DFT results

AgBe6Au11O24 [P-1]
functional: G0W0@r2SCAN
calculated band gap by G0W0: 2.49 eV

Li13Zn11N12 (1 0 -1) [P1]
functional: r²SCAN
surface energy: 1.10 J/m²

ScV2Te3 (11-20) [P6322], slab: large
functional: RPBE
adsorption energy of H by RPBE: -0.73 eV

NaCaPO4 [Pnma]
functional: r²SCAN
density: 2.85 g/cm³
energy above competing phases: -34 meV/atom
cohesive energy: 5.43 eV/atom
lab value: NaCaPO4 (buchwaldite, Pmn21): density = 3.21 g/cm³ (calculated from X-ray cell)

beta-NaAlO2 (1 0 0)
functional: r²SCAN
surface energy: 1.42 J/m²

MoIr2 [C2/c]
functional: r²SCAN
bulk modulus: 354 GPa

Th5Be4Ga2Ge2Si3 [P3m1]
functional: r²SCAN
net moment: 0.00 μB per atom

Pt3Cu4Be16Ge [I-42m]
functional: r²SCAN
net moment: 0.00 μB per atom

SiC3 [I-42d]
functional: r²SCAN
net moment: 0.00 μB per atom

Ca3Cu12NiO16 [Fmm2]
functional: r²SCAN
energy of formation: -1.21 eV per atom

ZnAlON [P42/m], point defect Be_Al
functional: derived from HSE06, and from the study of a defect (r2SCAN, against HSE06's band edges, with one trapped carrier's self-interaction removed)
distance of the dopant's acceptor level from the nearer band edge: 1.48 eV

TlDySe2 [R-3m]
functional: r2SCAN+rVV10
shear modulus: 27 GPa
Young's modulus: 69 GPa

Na2Zn3O4 [C2/c]
functional: r²SCAN
volume: 12.2 Å³ per atom

ordered W0.5Mo0.5O3 (1 0 0) [P-1]
functional: r²SCAN
remark: perhaps lowered by a distortion
surface energy: 0.51 J/m²

tetragonal LaC2 [I4/mmm]
functional: r2SCAN+rVV10
shear modulus: 40 GPa
Young's modulus: 105 GPa

AcTe3 [Cmcm]
functional: r2SCAN+rVV10
density: 7.38 g/cm³
energy above competing phases: 11 meV/atom
cohesive energy: 4.09 eV/atom
states at Fermi level: 0.20 per eV per atom

LiBeVO4 [I-4]
functional: PBE0
energy of formation: -2.55 eV per atom

FeB-type MnB (1 1 0)
functional: r²SCAN
work function: 4.50 eV

alpha-TiO [C2/m]
functional: r²SCAN
bulk modulus: 208 GPa

Sc3Zr4Pd4 [I4/mmm]
functional: r²SCAN
shear modulus: 34 GPa
Young's modulus: 93 GPa

Ba3Sc2Te2O12 (2 1 0) [P42/mcm]
functional: r²SCAN
surface energy: 1.17 J/m²

CuV2O6 (0 1 0) [Cmmm]
functional: r²SCAN
surface energy: 0.47 J/m²

CaNd3Ta2N6 [C2/m]
functional: r²SCAN
remark: 4f moments left out
net moment: 0.00 μB per atom

Na3CuTa3NbO12 (10-17) [R3]
functional: r²SCAN
remark: may be polar
surface energy: 1.08 J/m²